First-principles data

* an As vacancy with added F near the interface of Al2O3 on cation-terminated In0.5Ga0.5As(001), 2.0 Å into the In0.5Ga0.5As from interface 1, the upper cation-terminated (001) face of In0.5Ga0.5As against Al2O3: r2SCAN (remark: one site in one model; a metastable level in HSE06; its depth differs with its charge; the same calculation in HSE06 missed its lab check) transition level above valence band of In0.5Ga0.5As (+2/+1) 0.12 eV